Simulation summary

According to r²SCAN+rVV10, monoclinic InTlK2Br4 (space group P2/m) has an electron density-of-states effective mass of 0.45 m_e, an effective density of states for electrons at T = 300 K of 7.5e+18 cm⁻³, an E_CB2 − E_CB1 of 0.49 eV, an effective mass (holes) of 4.1 m_e, a valence-band density-of-states effective mass of 8.0 m_e and an effective density of states in the valence band at 300 K of 5.7e+20 cm⁻³.